Simulation summary

[vdW-DF-C09] Lu2VAsS8 [I-4m2]: mean atomic volume = 23.2 Å³ per atom
[PBE+D3] Sn₂CdZnO₆ [Cm, no. 8] (remark: doubtful): hole eff. mass (directional harmonic avg.) = 2.028 m0
[PBEsol] Au₃La, (0001) thin film, ca. 7 Å thick, outermost lanthanum exchanged for silver: computed E_gap = 0.00 eV
[PBEsol] GeSnSSe [R3m, no. 160], neutral vacancy on the Se sublattice (VSe), 28 atoms/cell: computed largest spacing between adjacent energy levels near the Fermi level = 0.217 eV, computed E_LUMO − E_HOMO = 0.000 eV
[PBEsol] InN (indium nitride), (110) thin film, ca. 8 Å thick, outermost indium exchanged for gallium: work function Φ = 5.24 eV
[WC] Sc₃Sb₂AsSe₃Te₆, isolated sheet (remark: doubtful): E_vac − E_CBM = 4.99 eV
[SevenNet-l3i5 (machine-learned potential)] L12 Co₃Nb [Pm3̄m, no. 221]: mean atomic volume = 12.2 Å³ per atom
[MACE-MPA-0 (machine-learned potential)] Sn2GeSTe2 [P3m1] (remark: without LO-TO splitting): highest Γ-point phonon frequency = 200 cm^-1
[PBEsol0] Al₆InP₇ [Cm, no. 8], neutral vacancy on the P sublattice (VP) (site 5 of 7), 42 atoms/cell (remark: doubtful): computed largest spacing between adjacent energy levels near the Fermi level = 0.562 eV, total spin moment per cell = 1 Bohr magnetons
[PET-OMat-S (machine-learned potential)] CdMgZn2S2Se2 [P2]: shear modulus (VRH average) = 22.49 GPa, E_Hill = 59.32 GPa, maximum zone-centre phonon frequency ω_max of the modelled cell = 320.0 cm^-1, ΔH_mix relative to CdZn₃S₂Se₂ (Cmm2) and CdMg₃S₂Se₂ (Cmm2) = 4.620 meV/atom, Poisson's ratio (Voigt–Reuss–Hill average) = 0.319, isotropic aggregate VP = 4.475 km/s
[PBEsol] SnPbSSe [R3m, no. 160]: lowest optical phonon frequency at Γ (imaginary shown as negative) = 51.81 cm^-1
[PBEsol] MgAgAs-type PbAuY(110) surface, film thickness 9.5 Å: surface formation energy = 1.20 J/m²
[PBEsol] willemite-II Si3N4 [I-43d], neutral Si-on-N antisite, 28-atom cell, Si-rich (remark: doubtful: it includes the strain energy of another functional's geometry): defect formation enthalpy ΔHf = 5.53 eV
[HSEsol] TiSiC₂ [P3m1, no. 156], P dopant on a C site (PC) (site 4 of 6), 1 out of 18 (remark: doubtful): total spin moment per cell = 0.500 Bohr magnetons, largest single-site spin moment (m_max) = 0.101 Bohr magnetons
[LDA] Heusler MnCo₂Si: D(E) averaged from about 0.2 eV below to about 0.2 eV above EF = 0.294 states/eV per atom, Fermi velocity averaged over the Fermi surface = 5.271 10⁵ m/s, spin polarisation near the Fermi level = 98.52 %, largest single-site spin moment (m_max) = 3.169 Bohr magnetons [experiment: ordered moment = 3.6 μB (L21, for Mn)]
[PBE+D3(BJ)] AlGaIn₂N₄ [P3m1, no. 156], Sn dopant on an Al site (SnAl), 1 out of 4 (remark: doubtful: it includes the strain energy of another functional's geometry): substitution energy = 2.98 eV